{"formula": "BaMg4In2", "sg": "R-3m", "xc": "DFT (r2SCAN)", "bulk modulus K [GPa]": 35}
{"formula": "BaScO2F", "sg": "P4/mmm", "xc": "DFT (r2SCAN)", "bulk modulus K [GPa]": 128}
{"formula": "CuAu-ordered InGaSb2", "sg": "P-4m2", "xc": "r2SCAN+rVV10", "bulk modulus K [GPa]": 50}
{"formula": "BiP3O9", "sg": "P2_1/c", "xc": "DFT (r2SCAN)", "bulk modulus K [GPa]": 62}
{"formula": "Sc4GePSe2", "sg": "P2/m", "xc": "DFT (r2SCAN)", "bulk modulus K [GPa]": 88}
{"formula": "Mg14AlBi", "sg": "Amm2", "xc": "DFT (r2SCAN)", "bulk modulus K [GPa]": 42}
{"formula": "Y2RhGe", "sg": "P21/m", "xc": "DFT (r2SCAN)", "bulk modulus K [GPa]": 89}
{"formula": "Nb3AlC", "sg": "Cmcm", "xc": "DFT (r2SCAN)", "bulk modulus K [GPa]": 198}
{"formula": "BaNiGe", "sg": "Pnma", "xc": "DFT (r2SCAN)", "bulk modulus K [GPa]": 46}
{"formula": "Y6CuBi2", "sg": "P-62m", "xc": "r2SCAN+rVV10", "bulk modulus K [GPa]": 60}
{"formula": "Zr5Fe4Co", "sg": "P4/mmm", "xc": "DFT (r2SCAN)", "bulk modulus K [GPa]": 132}
{"formula": "Mg2Zr2Ti", "sg": "I4/mmm", "xc": "DFT (r2SCAN)", "bulk modulus K [GPa]": 67}
{"formula": "MgPd5P", "sg": "P4/mmm", "xc": "DFT (r2SCAN)", "bulk modulus K [GPa]": 159}
{"formula": "Sc3SeS2", "sg": "Immm", "xc": "DFT (r2SCAN)", "bulk modulus K [GPa]": 99}
{"formula": "BaGa", "sg": "P-1", "xc": "DFT (r2SCAN)", "bulk modulus K [GPa]": 26}
{"formula": "La2AgGa7", "sg": "P-4m2", "xc": "DFT (r2SCAN)", "bulk modulus K [GPa]": 78}